* C₂H₇O₈P₂Yb [P1̄, no. 2]: r2SCAN+rVV10 hole density of states mass 4.2 m_e, effective density of valence states at 300 K 2.2e+20 per cm³, distance to the next valence band of its spin 0.02 eV, distance to the valence top of the other spin 0.01 eV
* SnIr₂S₅ [P2/m, no. 10]: r2SCAN+rVV10 hole density of states mass 2.6 m_e, effective density of valence states at 300 K 1e+20 per cm³, distance to the next valence band 0.02 eV
* LiBr·H₂O [Pmma, no. 51]: r2SCAN+rVV10 hole density of states mass 3.5 m_e, effective density of valence states at 300 K 1.6e+20 per cm³, distance to the next valence band 0.00 eV
* C₈H₂₄Cl₄N₂Pb [Cmc2₁, no. 36]: r2SCAN+rVV10 hole density of states mass 1.2 m_e, effective density of valence states at 300 K 3.4e+19 per cm³, distance to the next valence band 0.90 eV